{"formula": "amorphous SiO2 with 4.1 OH per nm²", "case": "reaction O-H* + Ru(tmm)(CO)3 → O-Ru(CO)3(tmm·H)* (Ru(tmm)(CO)3 = tricarbonyl(trimethylenemethane)ruthenium) at a full inhibitor layer of 1,3-diisopropylimidazol-2-ylidene (bound by IiPr + H* → C9H17N2*; 0.7 per nm²), 1.45 nm² cell", "xc": "ωB97M-V//r2SCAN+rVV10", "remark": "not checked against measurements; one patch of a glass that a learned potential made; the slab has a lower form", "energy of the transition state with respect to the separated reactants [eV]": 0.53, "Ea from the adsorbed state [eV]": 1.25, "transition-state destabilization by the inhibitor (positive if raised), inhibited minus uninhibited surface at their respective best sites [eV]": 0.40, "ΔE_rxn (separated reactants → adsorbed products) [eV]": -0.91}
{"formula": "clean TiN(100)", "case": "reaction SiH3(NSi2H6) → SiH3* + NSi2H6* at a full inhibitor layer of aniline (bound by aniline → C6H6N* + ½ H2; 4.5 per nm²), less one molecule per cell,, 1.78 nm² of surface per supercell", "xc": "optB88-vdW//r2SCAN+rVV10", "remark": "not checked against measurements; the top may be a constrained point on the way into the layer", "energy of the transition state with respect to the separated reactants [eV]": -0.57, "transition-state destabilization by the inhibitor (positive if raised), inhibited minus uninhibited surface at their respective best sites [eV]": 1.03}
{"formula": "amorphous HfO2 with 6.7 OH per nm²", "case": "reaction Hf(NMe2)4 → HfC8H24N4(H)* (in which the surface's O-H bond parts, with what it took from the surface in brackets; Hf(NMe2)4 = tetrakis(dimethylamido)hafnium) at a full inhibitor layer of octylphosphonic acid (bound by OctPO3H2 + OH* → PC8H17O3* + H* + H2O; 5.0 per nm²), 1.19 nm² cell", "xc": "rev-vdW-DF2//r2SCAN+rVV10", "remark": "not checked against measurements; from a constrained structure, not a true saddle; one patch of a glass that a learned potential made; the reference layer relaxed to a lower form", "energy of the transition state with respect to the separated reactants [eV]": 10.20, "Ea from the adsorbed state [eV]": 10.73}
{"formula": "Ru (0001), bare", "case": "reaction Ru(acac)2(CO)2 → Ru(acac)2(CO)* + CO* (Ru(acac)2(CO)2 = bis(acetylacetonato)dicarbonylruthenium) at a full inhibitor layer of acetic acid (bound by AcOH → C2H3O2* + ½ H2; 7.6 per nm²), 1.57 nm² of surface per supercell", "xc": "rev-vdW-DF2//r2SCAN+rVV10", "remark": "not checked against measurements; from a constrained structure, not a true saddle; its electronic state is in doubt; the inhibitors move aside, over an unknown barrier", "energy of the transition state with respect to the separated reactants [eV]": 5.88, "Ea from the adsorbed state [eV]": 6.31, "transition-state destabilization by the inhibitor (positive if raised), inhibited minus uninhibited surface at their respective best sites [eV]": 8.88}
{"formula": "W (110), bare", "case": "reaction Hf(NMe2)4 → Hf(NMe2)3* + NMe2* (Hf(NMe2)4 = tetrakis(dimethylamido)hafnium) at a full inhibitor layer of diethyl disulfide (bound by Et2S2 → 2 C2H5S*; 2.7 per nm²), less one molecule per cell,, 1.48 nm² of surface per supercell", "xc": "r2SCAN+rVV10", "remark": "not checked against measurements; an unconfirmed saddle; the inhibitors move aside, over an unknown barrier; the reference layer relaxed to a lower form", "energy of the transition state with respect to the separated reactants [eV]": -0.41, "Ea from the adsorbed state [eV]": 0.51, "transition-state destabilization by the inhibitor (positive if raised), inhibited minus uninhibited surface at their respective best sites [eV]": 3.18}
{"formula": "Mo (110), bare", "case": "reaction Mo(cht)(CO)3 → Mo(cht)(CO)2* + CO* (Mo(cht)(CO)3 = tricarbonyl(cycloheptatriene)molybdenum) at a full inhibitor layer of acetic acid (bound by AcOH → C2H3O* + O* + ½ H2; 3.9 per nm²), less one molecule per cell,, 1.54 nm² of surface per supercell", "xc": "r2SCAN+rVV10", "remark": "not checked against measurements; a higher saddle may lie on the way", "energy of the transition state with respect to the separated reactants [eV]": -1.62, "Ea from the adsorbed state [eV]": 0.28, "transition-state destabilization by the inhibitor (positive if raised), inhibited minus uninhibited surface at their respective best sites [eV]": 3.98}
{"formula": "Cu (111), bare", "case": "reaction [C6H6N]* + HfCp2Me2 → Me* + [C6H6N]Hf(C5H5)2Me (HfCp2Me2 = bis(cyclopentadienyl)dimethylhafnium) at a full inhibitor layer of aniline (bound by aniline → C6H6N* + ½ H2; 5.4 per nm²), less one molecule per cell,, 1.48 nm² of surface per supercell", "xc": "r2SCAN+rVV10", "remark": "not checked against measurements; a surface atom is drawn up, over an unknown barrier; an inhibitor lifts off the surface, over an unknown barrier; from a constrained structure, not a true saddle", "energy of the transition state with respect to the separated reactants [eV]": 1.17, "Ea from the adsorbed state [eV]": 1.73}